Simulation summary

| Compound | System | Method | Remark | Result |
|---|---|---|---|---|
| clean (0001) facet of Ru | reaction MoCl5 → MoCl4* + Cl* at a full inhibitor layer of (dimethylamino)trimethylsilane (bound by SiMe3(NMe2) → SiC5H14N* + ½ H2; 1.9 per nm²), less one molecule per cell,, 1.57 nm² supercell, gas pressure 10 Pa | transition-state theory on rev-vdW-DF2//r2SCAN+rVV10 | not checked against measurements; its electronic state is in doubt; other bonds change too; with estimated vibrations | log k_b (base 10, backward reaction, s⁻¹) at 400 °C 7.3 |
| amorphous HfO2 with 6.7 OH per nm² | reaction Hf(NMe2)4 → HfC8H24N4(H)* (in which the surface's O-H bond parts, with what it took from the surface in brackets; Hf(NMe2)4 = tetrakis(dimethylamido)hafnium) at a full inhibitor layer of hexafluoroacetylacetone (enol) (bound by Hhfac + OH* → C5HO2F6* + H2O; 2.5 per nm²), 1.19 nm² cell, gas at 10 Pa | transition-state theory on rev-vdW-DF2//r2SCAN+rVV10 | not checked against measurements; an unconfirmed saddle; one patch of a glass that a learned potential made; other bonds change too; with estimated vibrations | log k_b (base 10, backward reaction, s⁻¹) at 250 °C 10.4 |